First-principles data

inverse Heusler AlCoMn2 (F-43m) | WC (remark: doubtful) | largest atomic spin magnetic moment 2.386 Bohr magnetons
Zn2SnSe4 (I-42m) | HSE06 | calculated direct band gap 1.846 eV
tetragonal InCu2U2 (P4/mbm) | PBEsol (remark: not the ground state) | formation energy from the elements 0.3 eV/atom
orthorhombic barium metasilicate (BaSiO3) (P2_12_12_1), pressure: 3 GPa | DD-r2SCANH | calculated bandgap energy 8.4 eV